CH3CHCH2 adsorbed on Co/Si-terminated CoSi(100) precovered with 15.4 Si per nm², 1.17 nm² cell
functional: rev-vdW-DF2
remark: the surface itself rearranges
shortest C–Si bond length between adsorbate and surface: 1.91 Å
longest C–H bond in the adsorbed species: 1.11 Å
maximum C–C bond distance in the adsorbate: 1.54 Å

adsorbed CH₃CH₂CH₂CH on Si–Ti-terminated C54-TiSi₂(131) (lattice constants ordered a < b < c)
functional: rev-vdW-DF2
shortest C–Si bond length between adsorbate and surface: 1.88 Å
shortest C–Ti bond length between adsorbate and surface: 2.22 Å
shortest H–Ti bond length between adsorbate and surface: 2.01 Å
maximum C–C bond distance in the adsorbate: 1.54 Å
carbon–hydrogen bond length in the adsorbate: 1.15 Å

CH₃CH₂CH₂–NiSi(010) adsorption system (nickel/silicon surface termination, Miller indices in the b < a < c setting)
functional: rev-vdW-DF2
shortest C–Si bond length between adsorbate and surface: 1.92 Å
maximum C–C bond distance in the adsorbate: 1.53 Å

CHCN adsorbed on the Si-terminated NiSi₂(111) surface
functional: rev-vdW-DF2
shortest C–Si bond length between adsorbate and surface: 1.88 Å
shortest N–Si bond length between adsorbate and surface: 1.83 Å
carbon–hydrogen bond length in the adsorbate: 1.09 Å
intra-adsorbate C–C bond length: 1.33 Å
carbon–nitrogen bond length in the adsorbate: 1.22 Å

atomic C adsorbed on Si-terminated CoSi2(111) precovered with 16.1 Si per nm², 1.12 nm² cell
functional: rev-vdW-DF2
remark: the surface itself rearranges
shortest C–Si bond length between adsorbate and surface: 1.88 Å

cyclo[CH2CH2CH2CH2CH2CH] adsorbed on Si-terminated hexagonal MoSi2(10-11)
functional: rev-vdW-DF2
shortest C–Si bond length between adsorbate and surface: 1.94 Å
maximum C–C bond distance in the adsorbate: 1.54 Å

cyclo[C(CH2)CCHCHCH] adsorbed on Si-terminated ZrSi2(021) (axes c < a < b)
functional: rev-vdW-DF2
shortest C–Si bond length between adsorbate and surface: 1.85 Å
shortest C–Zr bond length between adsorbate and surface: 2.40 Å
shortest H–Zr bond length between adsorbate and surface: 2.36 Å
maximum C–C bond distance in the adsorbate: 1.52 Å

CH₂CHC adsorbed on the Si-terminated TaSi₂(101̄2) surface
functional: rev-vdW-DF2
remark: the surface itself rearranges
shortest C–Si bond length between adsorbate and surface: 1.87 Å
shortest C–Ta bond length between adsorbate and surface: 2.20 Å
maximum C–C bond distance in the adsorbate: 1.50 Å
longest C–H bond in the adsorbed species: 1.11 Å

cyclo-[CH₂CH₂CH₂CH₂CHCH] on Si-terminated Mo₅Si₃(110)
functional: rev-vdW-DF2
shortest C–Si bond length between adsorbate and surface: 1.93 Å
maximum C–C bond distance in the adsorbate: 1.54 Å

ring-C6 adsorbed on Ru/Si-terminated CsCl-type RuSi(110), ring-C6: a ring of bare carbon atoms
functional: rev-vdW-DF2
remark: the surface itself rearranges
shortest C–Si bond length between adsorbate and surface: 1.88 Å
shortest C–Ru bond length between adsorbate and surface: 2.09 Å
maximum C–C bond distance in the adsorbate: 1.47 Å

CH₃CHCH₂ adsorbed at the (011) face of PtSi with Si termination (axis convention b < a < c)
functional: rev-vdW-DF2
shortest C–Si bond length between adsorbate and surface: 1.93 Å
carbon–hydrogen bond length in the adsorbate: 1.10 Å
maximum C–C bond distance in the adsorbate: 1.57 Å

CHCHCH adsorbed at the (011) face of IrSi with Si termination (axis convention b < a < c)
functional: rev-vdW-DF2
shortest C–Si bond length between adsorbate and surface: 1.85 Å
shortest C–Ir bond length between adsorbate and surface: 2.19 Å
longest C–H bond in the adsorbed species: 1.10 Å
maximum C–C bond distance in the adsorbate: 1.46 Å

CHOH adsorbate on Si-terminated RhSi(011) with the MnP structure (lattice axes b < a < c)
functional: rev-vdW-DF2
shortest C–Si bond length between adsorbate and surface: 1.86 Å
shortest C–Rh bond length between adsorbate and surface: 2.33 Å
carbon–hydrogen bond length in the adsorbate: 1.10 Å
carbon–oxygen bond length in the adsorbate: 1.35 Å
oxygen–hydrogen bond length in the adsorbate: 0.99 Å

CH3CH2CH2CH2 adsorbed on Si-terminated tetragonal WSi2(112)
functional: rev-vdW-DF2
shortest C–Si bond length between adsorbate and surface: 1.92 Å
intra-adsorbate C–C bond length: 1.53 Å

CH₃NCH₂ on Si/Ti-terminated Ti₅Si₃(0001)
functional: rev-vdW-DF2
remark: the program warned about an electronic state
shortest C–Si bond length between adsorbate and surface: 2.08 Å
shortest C–Ti bond length between adsorbate and surface: 2.19 Å
shortest H–Ti bond length between adsorbate and surface: 2.04 Å
shortest N–Ti bond length between adsorbate and surface: 2.10 Å
longest C–H bond in the adsorbed species: 1.16 Å
longest C–N bond in the adsorbed species: 1.47 Å

CCHCHC adsorbed on the Si-terminated NbSi₂(101̄2) surface
functional: rev-vdW-DF2
shortest C–Si bond length between adsorbate and surface: 1.81 Å
shortest C–Nb bond length between adsorbate and surface: 2.40 Å
maximum C–C bond distance in the adsorbate: 1.44 Å
longest C–H bond in the adsorbed species: 1.10 Å

1,3-dimethylimidazol-2-ylidene adsorbed on amorphous SiO2 with 4.1 OH per nm², molecular adsorption, coverage 0.69 nm⁻²
functional: r2SCAN+rVV10
remark: one small patch, and a learned potential made the glass; the surface is metastable, as it has a lower form; at best metastable, as a reacted form is lower in r2SCAN+rVV10
shortest bond from adsorbate C to surface Si: 1.95 Å
largest change in carbon-nitrogen bond length on adsorption: -0.019 Å

CF₃ on (2×1) Si₀.₅Ge₀.₅(100) with the dimer dangling bonds saturated by hydrogen, one H per dimer atom, molecular adsorption, coverage 0.82 nm⁻²
functional: r2SCAN+rVV10
remark: one random arrangement of the alloy; at best metastable, as a reacted form is lower in r2SCAN+rVV10; a bond of the surface opens
shortest bond from adsorbate C to surface Si: 1.95 Å
largest change in carbon-fluorine bond length on adsorption: 0.041 Å

CHCHCH adsorbed on Ni-terminated δ-Ni₂Si(100) (axes b < a < c)
functional: rev-vdW-DF2
shortest C–Si bond length between adsorbate and surface: 1.87 Å
shortest C–Ni bond length between adsorbate and surface: 1.94 Å
carbon–hydrogen bond length in the adsorbate: 1.10 Å
maximum C–C bond distance in the adsorbate: 1.43 Å

CHNH₂/TiSi(210) (Si termination, lattice parameters b < c < a)
functional: rev-vdW-DF2
shortest C–Si bond length between adsorbate and surface: 1.88 Å
shortest C–Ti bond length between adsorbate and surface: 2.25 Å
shortest N–Ti bond length between adsorbate and surface: 2.16 Å
carbon–hydrogen bond length in the adsorbate: 1.12 Å
carbon–nitrogen bond length in the adsorbate: 1.45 Å
nitrogen–hydrogen bond length in the adsorbate: 1.02 Å

CF3 adsorbed on Si(100)-(2×1), with one H on each dimer atom, coverage 0.85 per nm², intact
functional: r2SCAN+rVV10
remark: at best metastable, as a reacted form is lower in r2SCAN+rVV10; a bond of the surface opens
shortest bond from adsorbate C to surface Si: 1.96 Å
largest change in carbon-fluorine bond length on adsorption: 0.039 Å